Computed values

Task: estimate the SCAN0 result for BeCd3Se4 (I-42m, no. 121).
Answer: cell volume per atom 25 Å³/atom

Task: estimate the r2SCAN+D3(BJ) result for Ge3S2Se4 (P3m1) (remark: without LO-TO splitting).
Answer: highest-frequency Γ mode without LO–TO splitting 368 1/cm

Task: estimate the r2SCANh result for Al3PSb2 (I-4m2, no. 119) (-0.5% (110) biaxial strain).
Answer: theoretical energy gap 1.6 eV

Task: estimate the r2SCAN+D3(BJ) result for Ti2SnS3Se3 (P3m1, no. 156).
Answer: D(E) averaged from about 0.2 eV below to about 0.2 eV above EF 0.141 states/eV per atom